| Compound | Symmetry | Case | experiment | Functional | Remark | Result |
|---|---|---|---|---|---|---|
| TiTaO₄ | P-1 | - | - | r2SCAN+U | - | largest site-resolved magnetic moment 0.69 μ_B; saturation magnetization 0.00 T; energy by which FM order is favored over the best competing order -2 meV per magnetic atom |
| Mg₆CoFe₁₆CrO₃₁N | P1 | - | - | DFT (r2SCAN) | - | density 4.64 g/cm3; E_hull (compound itself excluded from the hull) 60 meV atom⁻¹; atomization energy per atom 5.21 eV/atom |
| TiTa₃C | P2₁/m | - | - | DFT (PBEsol) | - | theoretical E_gap 0.00 eV |
| MgV₄O₅ | I4/m | - | - | hybrid DFT (HSE06) | - | E_f -2.54 eV/atom |
| Y₂CuO₄ | Cmce | - | - | r2SCAN+U | - | m_net per magnetic atom (spins free to rotate) 0.00 μ_B |
| Zn2SiO4 | I-42d | - | - | DFT (r2SCAN) | - | shear modulus G 47 GPa; Young's modulus 127 GPa |
| Ni₃TiTe₅ | P6₃mc | - | - | r2SCAN+rVV10 | - | volume per atom 20.5 Å³/atom |
| BiHg₃SeS₃Br | P6₃mc | - | - | r2SCAN+rVV10 | - | theoretical smallest valence-to-conduction band separation at the same k-point 1.99 eV |
| Cd₂Zn₅Fe₂S₁₀ | P2₁ | - | - | r2SCAN+rVV10 | - | E_f -0.78 eV/atom |
| YOsO₄ | P-1 | - | - | hybrid DFT (HSE06) | - | theoretical smallest valence-to-conduction band separation at the same k-point 2.22 eV; density 7.85 g/cm3; E_hull (compound itself excluded from the hull) -33 meV atom⁻¹ |
| Ag₂CdGePo₄ | I-4 | - | - | r2SCAN+rVV10 | - | E_f 0.02 eV/atom |
| spinel copper thiochromite | - | double counting: fixed, kelvin: 600 | - | PBEsol+DMFT at 600 K with a fixed double counting | - | relative DMFT spectral weight of the magnetic ions at the poorer gap edge (taken as 0 for no gap or a gap set by a wide band) 0.00 % |
| SrW2O7 | P-1 | no spin | - | DFT (r2SCAN) | - | volume per atom 14.1 Å³/atom |
| aluminium phosphate (AlPO₄) | Fmmm | - | AlPO4 (berlinite, P3121): density = 2.64 g/cm³ | DFT (r2SCAN) | - | density 1.84 g/cm3; E_hull (compound itself excluded from the hull) 323 meV atom⁻¹; atomization energy per atom 5.59 eV/atom |
| K₄LiSn₂N₃ | P4₁2₁2 | - | - | DFT (r2SCAN) | - | volume per atom 29.3 Å³/atom |
| Gd2PdAuSe5 | P-1 | - | - | r2SCAN+rVV10 | - | density 8.10 g/cm3; E_hull (compound itself excluded from the hull) 54 meV atom⁻¹; atomization energy per atom 4.63 eV/atom; DOS at the Fermi level 0.04 per eV per atom |
| Nb₄O₅ | P4₂/nmc | element: Li | - | DFT (r2SCAN) | - | avg. E_bind per interstitial Li atom 0.09 eV; average Li intercalation voltage 0.09 V; volumetric strain ΔV/V0 due to filling with Li 37.5 %; lithium atoms accommodated per host formula unit 4; energy above competing phases after full Li insertion 368 meV atom⁻¹ |
| CuCoB₂O₅ | P-1 | - | - | r2SCAN+U | the magnetic order is undecided | largest site-resolved magnetic moment 2.58 μ_B; energy by which FM order is favored over the best competing order -4.5 meV per magnetic atom |
| Sr₂YPbN | P4/mmm | - | - | r2SCAN+rVV10 | - | density 6.22 g/cm3; E_hull (compound itself excluded from the hull) 252 meV atom⁻¹; atomization energy per atom 4.22 eV/atom; DOS at the Fermi level 0.09 per eV per atom |
| ZrTi₃Cr₂Mn₃Fe₃ | P3m1 | (10-11) surface plane | - | DFT (r2SCAN) | - | E_surf 2.35 J/m² |
| Ca₃Al₂As₄ | C2/c | - | - | r2SCAN+rVV10 | - | E_f -1.15 eV/atom |
| Bi₄As₂Te₃ | P-3m1 | - | - | r2SCAN+D4 | - | density 7.90 g/cm3; E_hull (compound itself excluded from the hull) 61 meV atom⁻¹; DOS at the Fermi level 0.06 per eV per atom |
| BiWO₄ | Pna2₁ | - | - | r2SCAN+U | - | theoretical E_gap 1.00 eV |
| Y₂FeS₅ | P2₁ | - | - | r2SCAN+rVV10 | - | magnetic moment per atom 0.00 Bohr magnetons per atom |